Task: estimate the r²SCAN+D3(BJ) result for C12H12N2Se2 in P-1, triclinic.
Answer: computed band gap 2.19 eV

Task: estimate the MS0 result for Sc2Cu2Ga in P4/mbm, tetragonal (remark: doubtful).
Answer: mean density of states in a window of roughly ±0.2 eV centred on EF 0.666 states/eV per atom

Task: estimate the GGA-PBEsol result for LiLaTi2O6 in R3, rhombohedral.
Answer: cell volume per atom 11.2 Å³ per atom

Q: What does LDA (VWN) give for CrRuP in Pnma, orthorhombic (at p = 7.5 GPa)?
A: The net magnetization is 0.00 μ_B/atom.